Calculated properties

Calculations on gaseous Ni(CO)3(CNMe) (name: tricarbonyl(methyl isocyanide)nickel) with ωB97M-V//ωB97X-D3(BJ) yield a C 2p share of the extra electron's orbital in the fragmented anion of 64 %, a O 2p share of the extra electron's orbital in the fragmented anion of 24 %, a share of the extra electron's orbital in the fragmented anion that lies outside the free atoms' occupied shells of 12 % and a root-mean-square radius of the extra electron's orbital in the fragmented anion of 2.3 Å.